Calculated properties

[r²SCAN+rVV10 shifted to the HSE06 gap] TlInP2S6 (space group P-1): static index of refraction (electronic only) = 2.50, electronic dielectric constant = 6.27, refractive index n (λ = 589 nm) = 2.66, optical birefringence (λ → ∞) = 0.272, refractive-index anisotropy at 589 nm = 0.330, νd = 12
[r²SCAN] orthorhombic Cr2Rh3Zn (space group #47): formation enthalpy = -0.23 eV/atom
[HSE06] orthorhombic AgCaS3Sc (space group #63): computed energy band gap = 2.23 eV
[HSE06] triclinic C8H8N2O (space group #2): computed direct band gap = 3.67 eV, computed band gap including spin-orbit coupling = 3.44 eV
[r²SCAN+rVV10] orthorhombic Cl3FK2Pt (space group #38): E(VB) − E(VB−1) = 0.15 eV
[r²SCAN+rVV10] CsPd2Cl5 (space group Pnma): me* = 2.90 m_e
[r²SCAN] tetragonal Bi3In12Zn (space group #123): L* = 92, a* coordinate in CIELAB color space = 0.00, b* coordinate in CIELAB colour space = -1, chroma in the CIE L*a*b* colour space = 1
[r²SCAN] Rb2Al2O(AsO4)2 (space group P-1): electron mass 10° off the a-axis = 0.48 m_e, electron effective mass along a direction 22° from [111] = 0.49 m_e, electron effective mass along a direction 16° from [01−1] = 0.53 m_e